Sr2Ir4ZnGe3 in P-4m2
functional: r2SCAN
bare intraband plasma frequency ħω_p: 3.56 eV
minimum Drude plasma frequency over polarization directions: 2.90 eV
ħω of the lowest plasmon: 14.52 eV
solar absorptivity of the opaque material: 43 %
daylight transmittance of a 10 nm film: 23 %
hyperbolic window width: 0.00 eV

Ba3MgNp2O9 in P-3m1
functional: r2SCAN
electron eff. mass (ab plane): 3.7 m0
m_e*[001]: 30 m0

TiV8W3 in P3m1
functional: r2SCAN
plasma frequency: 3.17 eV
rms band velocity at the Fermi level: 3.21 ×10⁵ m/s
ρλ: 16.3 ×10⁻¹⁶ Ω m²
minimum plasma frequency: 2.22 eV
maximum plasma energy ħω_p: 3.56 eV
ρλ product along the best axis: 13.2 ×10⁻¹⁶ Ω m²

Sc5Al3 in P4/mmm
functional: r2SCAN
shortest Sc–Al distance: 2.97 Å

MnRh2Te2Se2 in C2/m
functional: r2SCAN
mean atomic volume: 21.6 Å^3/atom

PrCo12B6 in R-3m
functional: r2SCAN
bulk elastic modulus: 212 GPa

Rb2HgNp2Se6 in C2/m
functional: r²SCAN+rVV10
maximum sphere-projected spin moment: 3.01 Bohr magnetons

La11In6Ge4 in I4/mmm
functional: r2SCAN
La 5d contribution to N(E_F) in states per eV per La atom: 0.66
La 4f contribution to N(E_F) in states per eV per La atom: 0.063
In 5s contribution to N(E_F) in states per eV per In atom: 0.025
In 5p contribution to N(E_F) in states per eV per In atom: 0.59
Ge 4s contribution to N(E_F) in states per eV per Ge atom: 0.009
Ge 4p contribution to N(E_F) in states per eV per Ge atom: 0.22